Computed values

compound	symmetry	case	method	remark	result
Zr2V2CN3	Cmmm, no. 65	-	LDA	-	DOS near E_F (about ±0.2 eV) 0.521 states/eV per atom
NbSn	I4/mmm, no. 139	-	r2SCAN	-	DOS near E_F (about ±0.2 eV) 0.660 states/eV per atom; Fermi-surface average of v_F 3.590 10⁵ m/s
TiAg4Cu5	P3m1, no. 156	fixed CoAg4Cu5 cell	PBEsol	doubtful	DOS near E_F (about ±0.2 eV) 0.401 states/eV per atom
Co2CuSn	Fm-3m, no. 225	-	PBEsol	-	DOS near E_F (about ±0.2 eV) 0.850 states/eV per atom; Fermi-surface average of v_F 2.504 10⁵ m/s
TaSn2SSe5	P3m1, no. 156	(0001) biaxial strain, ε = -0.75%	TASK	-	DOS near E_F (about ±0.2 eV) 0.244 states/eV per atom
NbSe2	P42/mnm	-	WC	-	DOS near E_F (about ±0.2 eV) 0.593 states/eV per atom
Hf2MoPt	P4/mmm, no. 123	-	r2SCAN	-	DOS near E_F (about ±0.2 eV) 0.668 states/eV per atom; Fermi-surface average of v_F 4.260 10⁵ m/s; Voigt–Reuss–Hill shear modulus 68.62 GPa; Young's modulus (Voigt–Reuss–Hill average) 183.0 GPa; elastic stiffness constant C11 283.1 GPa; elastic stiffness constant C12 152.5 GPa
TiV5W2	I4/mmm, no. 139	-	r2SCAN	-	DOS near E_F (about ±0.2 eV) 1.460 states/eV per atom
Ag2Co2PtAl5	C2/m, no. 12	-	v2-sregTM	-	DOS near E_F (about ±0.2 eV) 0.443 states/eV per atom
AgCu	P4/mmm, no. 123	uniaxial strain ε = -2% along [100]	r2SCAN	doubtful: the k-mesh, or the interpolation on it, may be too coarse	DOS near E_F (about ±0.2 eV) 0.275 states/eV per atom
GeSiCSn	Pmm2	-	r2SCAN	-	DOS near E_F (about ±0.2 eV) 0.148 states/eV per atom
Pd3Cu2	R-3m, no. 166	fixed Ni3Cu2 cell	HISS	-	DOS near E_F (about ±0.2 eV) 0.498 states/eV per atom
VSi	P2_13, no. 198	-	AM05	-	DOS near E_F (about ±0.2 eV) 0.488 states/eV per atom
Fe7Pd2	P-3m1	on the lattice of Fe7Co2	r2SCAN	-	DOS near E_F (about ±0.2 eV) 0.543 states/eV per atom; spin polarization around the Fermi energy -61.35 %; largest atomic spin magnetic moment 3.035 Bohr magnetons
SrNiCoSn2	P4/nmm	-	PBEsol	-	DOS near E_F (about ±0.2 eV) 0.867 states/eV per atom
Ta5Nb2	I4/mmm	-3% biaxial strain in the (001) plane	r2SCAN	doubtful: the k-mesh, or the interpolation on it, may be too coarse	DOS near E_F (about ±0.2 eV) 1.308 states/eV per atom
Zr2N2Te	P-3m1, no. 164	-	BLYP	-	DOS near E_F (about ±0.2 eV) 0.133 states/eV per atom
Y2TiAu6	P6/mmm, no. 191	-	LDA	doubtful	DOS near E_F (about ±0.2 eV) 0.877 states/eV per atom
fluorite-type AuAl2	-	(111) biaxial strain, ε = -2%	PBEsol	-	DOS near E_F (about ±0.2 eV) 0.296 states/eV per atom; Fermi-surface average of v_F 10.68 10⁵ m/s; total energy per atom referenced to zero strain 7.927 meV/atom; average in-plane stress (tensile positive) -3.702 GPa
MnFe2Ge3	Cmmm, no. 65	-	HSE06	-	DOS near E_F (about ±0.2 eV) 0.303 states/eV per atom; spin polarization around the Fermi energy 0.99 %; largest atomic spin magnetic moment 3.697 Bohr magnetons
Hf3Co2Cu2	I4/mmm, no. 139	under 3 GPa	r2SCAN	-	DOS near E_F (about ±0.2 eV) 0.658 states/eV per atom; spin polarization around the Fermi energy -24.40 %
Pt2B	Pnnm, no. 58	under 16 GPa	SCAN	-	DOS near E_F (about ±0.2 eV) 0.242 states/eV per atom
CoAg2CuIn2	P3m1, no. 156	-	SOGGA	-	DOS near E_F (about ±0.2 eV) 0.654 states/eV per atom; spin polarization around the Fermi energy -45.51 %; largest atomic spin magnetic moment 0.787 Bohr magnetons
Sc4BiTeSeS	P2/m, no. 10	-	r2SCAN	-	DOS near E_F (about ±0.2 eV) 0.493 states/eV per atom
TaMo4Ni	P3m1, no. 156	-	WC	-	DOS near E_F (about ±0.2 eV) 1.121 states/eV per atom
Mg4Au3Sb	I4/mmm, no. 139	-	PBEsol	-	DOS near E_F (about ±0.2 eV) 0.252 states/eV per atom; Voigt–Reuss–Hill shear modulus 26.33 GPa; Young's modulus (Voigt–Reuss–Hill average) 70.90 GPa; elastic stiffness constant C11 119.3 GPa; elastic stiffness constant C12 48.07 GPa; elastic stiffness constant C13 62.26 GPa
CaNiSi2	R-3m, no. 166	-	SCAN	-	DOS near E_F (about ±0.2 eV) 0.279 states/eV per atom; Fermi-surface average of v_F 7.223 10⁵ m/s
V5Co	Cmmm	-	OFR2	-	DOS near E_F (about ±0.2 eV) 0.918 states/eV per atom
LaScSi	I4/mmm, no. 139	-	BEEF-vdW	-	DOS near E_F (about ±0.2 eV) 1.302 states/eV per atom
Y2Mn2Ga2B	C2/m, no. 12	(100) biaxial strain, ε = +0.5%	r2SCAN+SOC	-	DOS near E_F (about ±0.2 eV) 0.586 states/eV per atom
WGe2	I4/mmm, no. 139	(110) biaxial strain, ε = -1.2%	optB88-vdW	-	DOS near E_F (about ±0.2 eV) 0.306 states/eV per atom; Fermi-surface average of v_F 4.445 10⁵ m/s; total energy per atom referenced to zero strain 5.255 meV/atom; average in-plane stress (tensile positive) -4.732 GPa
ZnCu7	Fm-3m	-	AM05	-	DOS near E_F (about ±0.2 eV) 0.293 states/eV per atom